First-principles data

When interstitial O in wurtzite AlN (P63mc) (in its lowest form at each charge) is calculated with r2SCAN (remark: not checked against measurements), the lowest diagonal component of the elastic dipole tensor in its principal axes, for charge state -2 and a Fermi level at the valence band edge (positive if it swells the crystal) is 3.4 eV, the intermediate principal value of the elastic dipole tensor (positive = expansive) for charge state -2, Fermi level at the VBM is 20.7 eV and the largest principal value of the elastic dipole tensor in charge state -2 with the Fermi level at the VBM (positive for lattice expansion) is 20.7 eV. When the gas-phase dissociation P(vinyl)2 → P(vinyl) + C2H3 is calculated with PBE0-D3(BJ)//ωB97X-D3(BJ) (remark: not checked against measurements), the dissociation energy at 0 K is 3.27 eV. When the elementary step RuH<sub>2</sub>(PF<sub>3</sub>)<sub>2</sub>* + * → RuH(PF<sub>3</sub>)<sub>2</sub>* + H* on RuAl(100) with Al termination is calculated with harmonic transition-state theory on optB88-vdW//rev-vdW-DF2 (remark: the same calculation in rev-vdW-DF2 missed its lab check on barriers), the log10(k<sub>1</sub>/s⁻¹), forward step, T = 200 °C is -0.2, the log10(k<sub>1</sub>/s⁻¹), forward step, T = 300 °C is 2.2, the log10(k<sub>1</sub>/s⁻¹), forward step, T = 400 °C is 3.9 and the common logarithm of the rate constant of the back reaction in s⁻¹ per site, at 300 °C and unit coverages is 6.4. When the etch step (*NH)3SiF + H2O(g) → (*NH)2SiF(OH) + *NH2 (H2O breaking the Si-N back bond; NH in place of three of the site's O neighbours) on α-cristobalite SiO2(101) with 4.9 single silanols per nm² (1.63 nm² cell) is calculated with rev-vdW-DF2//r2SCAN+rVV10 (remark: r2SCAN+rVV10 missed its lab check on barriers), the activation barrier relative to the adsorbed state is 1.44 eV, the transition-state energy relative to the separated reactants is 0.77 eV and the reverse activation energy is 0.71 eV. When the surface reaction W(CH<sub>3</sub>)<sub>3</sub>_ads → W(CH<sub>3</sub>)<sub>2</sub>_ads + CH<sub>3</sub>_ads on tetragonal WSi<sub>2</sub>(112), Si termination is calculated with RPBE//rev-vdW-DF2 (remark: the saddle has no imaginary mode on a rigid slab; further bonds break past the saddle), the activation barrier relative to the adsorbed reactant is 0.27 eV. We ran r2SCAN on boron at the coincidence-lattice interface of iridium (111) with the aluminum-terminated (0001) face of α-phase Al<sub>2</sub>O<sub>3</sub> (0.77 nm² of interface per solute atom, surface cell ratio 3:1, relative rotation 30°, residual Al<sub>2</sub>O<sub>3</sub> strain -1.1% / -1.1%) (remark: not checked against measurements; an idealized interface, with no sites tried inside the Al2O3; the cell's two interfaces act on each other across the thin layer) and found that its min E<sub>seg</sub> vs. interstitial solute in bulk Ir (E<sub>seg</sub> < 0: segregation favored) is -1.36 eV. When the reaction N2H4* → NH2NH* + H* on N-terminated ε-TaN(10-11) is calculated with harmonic transition-state theory on r2SCAN+rVV10//rev-vdW-DF2 (remark: the same calculation in rev-vdW-DF2 missed its lab check on barriers), the log10(k<sub>1</sub>/s⁻¹), forward step, T = 200 °C is 9.2, the log10(k<sub>1</sub>/s⁻¹), forward step, T = 300 °C is 9.9, the log10(k<sub>1</sub>/s⁻¹), forward step, T = 400 °C is 10.4, the common logarithm of the rate constant of the back reaction in s⁻¹ per site, at 300 °C and unit coverages is -4.4 and the log10 γ at 300 °C, γ = reaction probability per gas-surface collision is 0.0. When tetrakis(tert-butoxo)hafnium adsorbed on a full inhibitor layer of bis(dimethylamino)dimethylsilane (bound by SiMe2(NMe2)2 + H* → SiC4H12N* + C2H7N; 1.7 per nm²), less one molecule per cell, on a-HfO<sub>2</sub> with a surface OH coverage of 6.7 per nm² (1.19 nm² slab cell, gas phase at 10 Pa) is calculated with transition-state theory on r2SCAN+rVV10 (remark: not checked against measurements; crowded by its periodic images; one patch of a glass that a learned potential made; with estimated vibrations), the log10 θ<sub>eq</sub> of the intact molecule at 250 °C, neglecting reactions is -4.1. We ran ωB97M-V//ωB97X-D3(BJ) on the gas-phase ion-pair formation e⁻ + Te(iPr)Cl → Te(iPr)⁺ + Cl⁻ + e⁻ (remark: not checked against measurements) and found that its E<sub>th</sub> (thermochemical, 0 K) is 7.20 eV. When the reaction As (second layer) + Ge (top layer) → As (top layer) + Ge (second layer) (direct exchange between the top two layers; the two bonded atoms swap places directly, with no adatom or vacancy to help) on adsorbate-free Ge(001)-(2×1) (2.56 nm² slab cell) is calculated with r2SCAN+rVV10 (remark: not checked against measurements), the forward reaction barrier, E<sub>a</sub>,fwd is 1.29 eV and the reverse activation energy is 1.81 eV. We ran HSE06 on α-titanium (P6<sub>3</sub>/mmc) (remark: not checked against measurements; the lattice has imaginary phonons at 295 K in one or more functionals) and found that its specific Sharvin conductance, (0001) plane is 0.591 ×10¹⁵ S/m², its specific Sharvin conductance, (10-10) plane is 0.540 ×10¹⁵ S/m², its specific Sharvin conductance, (11-20) plane is 0.548 ×10¹⁵ S/m², its specific Sharvin conductance, (10-11) plane is 0.557 ×10¹⁵ S/m² and its orientation-averaged ballistic conductance per unit area is 0.564 ×10¹⁵ S/m². When on Ru(10-15), the step Ru(cyclo-CCHCHCHCH)(a) → Ru(a) + cyclo-CCHCHCHCH(a) is calculated with r2SCAN+rVV10//rev-vdW-DF2 (remark: this method puts whole depositions too far uphill), the reaction energy with each species adsorbed separately is -0.14 eV. We ran ωB97M-V//r2SCAN+rVV10 on the reaction ZnH2* → Zn vacancy + ZnH2(g) at a top Zn atom (originally bonded to 4 F and 1 O) on fluorinated ZnO(10-10) in the wurtzite structure, 11.9×10¹⁴ F/cm² (lateral cell area of 1.34 nm²) (remark: not checked against measurements; a state may be metastable; the surface is metastable, as it has a lower form) and found that its etch product desorption energy is 1.84 eV. We ran r2SCAN on GaN constrained to the flat-layered hexagonal structure and containing 6.25% Ca on a cation basis plus compensating V_N on 2.08% of the N sublattice (σ = 0, single SQS configuration, Ga<sub>45</sub>Ca<sub>3</sub>N<sub>47</sub>) (remark: not checked against measurements) and found that its energy difference from the wurtzite phase, E − E<sub>wurtzite</sub> is 411.5 meV per formula unit. We ran LAK on r2SCAN geometries on an In atom (bonded to 5 O; to 6 O without the defect; 2.37 Å from the defect) at an O vacancy holding one H (charge -1; as H on metal; the missing O was bonded to 3 In and 1 Ga; nearest metals Ga at 1.6 Å, In at 2.2 Å, In at 2.4 Å, In at 2.5 Å and Ga at 3.4 Å) in In-Ga-Zn oxide (amorphous, 2:1:2 metal atomic ratio) (remark: such values missed their lab check, which had only other elements; a learned potential made the glass; it may ionize in a larger cell; metals trap two of the electrons, and in HSE06 such forms are almost never as stable as charge +1; includes a lasting rearrangement of the glass) and found that its ¹¹⁵In nuclear quadrupole coupling constant (C_Q) is 184 MHz. When the intermediate in the aqueous cleavage of the Si-Sn bond of SiH2(OH)-SnH3 (a cluster model of SiGeSn) by F⁻ (3 further explicit waters, etchant at 1 mol/L, direct path with no adduct; at this point: with the bond broken and a new group on the center) is calculated with ωB97M-V/SMD//B3LYP-D4, the q<sub>IAO</sub>(central Si) is 1.43 e, the IAO partial charge of the leaving tin atom is -0.15 e and the Wiberg bond index of the newly formed Si–F bond is 0.59.